rev-vdW-DF2 run on low-cristobalite SiO2(101) (single-silanol coverage: 4.9 nm⁻²), band of the bend of OH bonded to Si (mixed with the Si-O stretch of OH bonded to Si; one mode per cell) at the reacting site after the step O-MoCl4* + N2H4 → O-MoCl3(NHNH2)* + HCl (earlier: MoCl5 binds at O-H and loses Cl as HCl), 1.6 nm² surface cell (remark: not checked against measurements; the product may have lower forms) finished: out-of-plane IR intensity per cell = 14 km/mol